Computed values

| Formula | System | Functional | Remark | Activation barrier from the separately adsorbed reactants [eV] |
|---|---|---|---|---|
| the reaction CH3* + O* → CH2* + OH* on Mo(111) | - | RPBE//rev-vdW-DF2 | - | 0.98 |
| reaction Ru(MeCp)2* + O* → Ru(cyclo[C(CH2)CHCHCHCH])(MeCp)* + OH* on Ru(0001) | - | r2SCAN+rVV10//rev-vdW-DF2 | the same calculation in rev-vdW-DF2 missed its lab check | 1.54 |
| step in which adsorbed CHCHCHCHCO and adsorbed O react to give adsorbed CCHCHCHCO and adsorbed OH on Rh(111) | - | rev-vdW-DF2 | this method missed its lab check | 1.50 |
| the reaction Ir(acac)2* + O* → Ir(acac)* + CH3C(O)2CHC(CH3)O* on Ir(111) | acac: acetylacetonate | rev-vdW-DF2 | this method missed its lab check; the saddle is only one stage's, and another may be higher; a lower path, on which other bonds change too, may exist; a much lower path may exist; DFT didn't follow the whole path | 2.42 |